Calculated properties

Task: estimate the PBEsol result for MgZn$_{3}$Se$_{4}$ (R3m, #160) (at the lattice parameters of CdZn$_{3}$Se$_{4}$).
Answer: lowest zone-center optical phonon frequency (negative if imaginary) 38.69 cm^-1

Task: estimate the PBEsol result for ZnSn$_{2}$O$_{5}$ (Cmcm, #63).
Answer: lowest zone-center optical phonon frequency (negative if imaginary) 64.60 cm^-1

Task: estimate the PET-OMat-S (machine-learned potential) result for ScZr$_{2}$N$_{3}$ (P$\bar{3}$m1, #164).
Answer: lowest zone-center optical phonon frequency (negative if imaginary) 140.3 cm^-1

Task: estimate the MACE-MPA-0 (machine-learned potential) result for Ni$_{6}$Ga$_{4}$AlIn (I4/mmm, #139).
Answer: lowest zone-center optical phonon frequency (negative if imaginary) 63.66 cm^-1

Q: What does r²SCAN give for MgCdCu$_{4}$O$_{6}$ (Pmm2, #25)?
A: The lowest zone-center optical phonon frequency (negative if imaginary) is 78.47 cm^-1.

Q: What does r²SCAN give for InGa$_{2}$AlAs$_{4}$ (Pmm2, #25) ((100) plane strained biaxially by +2.4%)?
A: The lowest zone-center optical phonon frequency (negative if imaginary) is 57.83 cm^-1.

Task: estimate the HSE06 result for BaPdZn$_{2}$Si (I4mm, #107) (sheared by +3% between the [110] and [001] axes).
Answer: lowest zone-center optical phonon frequency (negative if imaginary) 83.24 cm^-1

Task: estimate the HSE06 result for MoW$_{3}$ (Immm, #71) ((010) plane strained biaxially by -2%).
Answer: lowest zone-center optical phonon frequency (negative if imaginary) 146.1 cm^-1

Q: What does PET-MAD-S 1.6 (machine-learned potential) give for Ca$_{2}$CdZnSe$_{2}$S$_{2}$ (C2, #5)?
A: The lowest zone-center optical phonon frequency (negative if imaginary) is 59.91 cm^-1.

Task: estimate the PBEsol result for Cd$_{3}$Hg$_{3}$Se$_{5}$Te (P3m1, #156) ((10$\bar{1}$0) plane strained biaxially by -1%).
Answer: lowest zone-center optical phonon frequency (negative if imaginary) 15.01 cm^-1

Q: What does PBEsol give for tantalum diboride (Pmmn, #59)?
A: The lowest zone-center optical phonon frequency (negative if imaginary) is 143.6 cm^-1, the e-ph coupling constant is 0.678 and the electron MFP at 300 K is 4.180 nm.

Q: What does r²SCAN give for In$_{3}$AlP$_{3}$Sb (R3m, #160) (at the lattice parameters of In$_{3}$AlAs$_{3}$Sb)?
A: The lowest zone-center optical phonon frequency (negative if imaginary) is 38.49 cm^-1.